r2SCAN predicts that an O atom (bonded to 2 Ga and 1 Zn; 2.74 Å from the defect) at an O vacancy holding two H (charge 0; as two H on metals; the missing O was bonded to 1 In, 1 Ga and 1 Zn; nearest metals Ga at 1.8 Å, Zn at 2.2 Å, In at 2.3 Å, Zn at 2.8 Å and Ga at 3.6 Å) in amorphous InGaZnO4 (remark: not checked against measurements; a learned potential made the glass; includes a lasting rearrangement of the glass; with the core hole its sign may differ) has an initial-state ΔBE(O 1s) vs. the O mean in the defect-free film of 0.06 eV and an initial-state chemical shift of the O 1s XPS binding energy from the same atom's defect-free value of 0.07 eV. HSE06//r²SCAN+rVV10 gives the removal of one surface atom as HfCl4(g) on originally adsorbate-free amorphous HfO2 following oxygen-to-chlorine exchange (7.5 O removed per nm², 2 Cl added per O removed) (1.20 nm² cell) (remark: not checked against measurements; a rebuilt layer, which a real surface needn't reach; an upper bound; one patch of a glass that a learned potential made; the slab may be too thin) a lowest removal energy found among the sites, with any ligands supplied by the surface of 0.50 eV. r2SCAN predicts that O vacancy in the vicinity of the a-InGaZnO4/a-HfO2 interface (1.1 Å into the amorphous HfO2 from interface 1) (remark: one site in one model; shallow levels aren't counted; a nearby site is lower; a lower state of another sort isn't counted; a lower structure may be missing) has a charge state stable throughout the band gap of amorphous InGaZnO4 of 2 e. ωB97M-V/C-PCM//B3LYP-D4 predicts that ethylenediamine-promoted hydrolytic cleavage of the Si–N bond of Si(NH2)3-N(SiH3)2 (a cluster representing silicon nitride) in water (3 further explicit waters, etchant at 1 mol/L, associative path) (remark: this method missed its lab check) has a ΔG of the reactant complex vs. separated reactants (25 °C) of 23.9 kJ/mol, a Gibbs free energy of the first transition state (Si-O bond formation and H transfer) relative to the separated reactants at 25 °C of 78.5 kJ/mol, a Gibbs free energy of the first intermediate (adduct) relative to the separated reactants at 25 °C of 61.6 kJ/mol, a G(TS2) − G(separated reactants) for H transfer at 25 °C of 78.2 kJ/mol, a Gibbs free energy change from the separated reactants to the second intermediate, an adduct, at 25 °C of 7.7 kJ/mol and a Gibbs free energy change from the isolated reactants to transition state 3 (silicon–nitrogen bond scission) at 25 °C of 84.2 kJ/mol. HSE06 on r²SCAN geometries gives a Zn atom (neighbours O at 1.89, 1.94 and 1.96 Å; nearest metal In at 2.97 Å; 1.82 Å from the defect) at an O vacancy (charge +1; the missing O was bonded to 2 In and 2 Zn; nearest metals In at 1.8 Å, Zn at 1.8 Å, Zn at 2.4 Å, In at 2.4 Å and Zn at 3.7 Å) in amorphous In-Ga-Zn oxide (In:Ga:Zn = 2:1:3) (remark: not checked against measurements; a learned potential made the glass; it may ionize in a larger cell; the isotropic part lacks core polarization; this form is never the stable one in HSE06) an isotropic ⁶⁷Zn hyperfine coupling constant of 75.1 MHz, a smallest-magnitude ⁶⁷Zn A-tensor principal component of 66.5 MHz, an intermediate-magnitude principal value of the ⁶⁷Zn hyperfine tensor of 68.0 MHz and a principal ⁶⁷Zn HFCC (largest in magnitude) of 90.7 MHz. r2SCAN predicts that a Ga atom (bonded to 4 O; 2.61 Å from the defect) at an O vacancy holding one H (charge +1; as H on metal; the missing O was bonded to 3 Ga; nearest metals Ga at 1.8 Å, Ga at 1.8 Å, Ga at 2.6 Å, Ga at 3.1 Å and Ga at 3.4 Å) in glassy Ga2O3 (remark: such values missed their lab check; a learned potential made the glass) has a ⁷¹Ga C_Q of -27.7 MHz and an asymmetry ηQ of the quadrupole coupling tensor of 0.87. transition-state theory with Eckart tunneling on ωB97M-V//ωB97X-D3(BJ) predicts that the gas-phase reaction SiCl(CH3)3 + Si(NH2)(OSiH3)3 → Si(CH3)3(NHSi(OSiH3)3) + HCl (second reactant: a molecular model of an amino group on oxide; surface modeled: silicon oxynitride) (remark: not checked against measurements) has a log10 of the per-collision reaction probability at 100 °C in the high-pressure limit of -19.2, a log10 of the per-collision reaction probability at 200 °C in the high-pressure limit of -16.9, a log10 of the per-collision reaction probability at 300 °C in the high-pressure limit of -15.4 and a log10 of the per-collision reaction probability at 400 °C in the high-pressure limit of -14.3. transition-state theory on PBEsol with r²SCAN+rVV10's prefactor predicts that Al/Cu(100), single adatom at a close-packed step (remark: the same calculation in r2SCAN+rVV10 missed its lab check on barriers) has a single-path hop rate of a step-attached adatom along the step foot at 25 °C of 8.1e+06 s⁻¹, a single-path hop rate of a step-attached adatom along the step foot at 100 °C of 1.2e+08 s⁻¹, a single-path hop rate of a step-attached adatom along the step foot at 250 °C of 2.6e+09 s⁻¹ and a single-path hop rate of a step-attached adatom along the step foot at 400 °C of 1.4e+10 s⁻¹.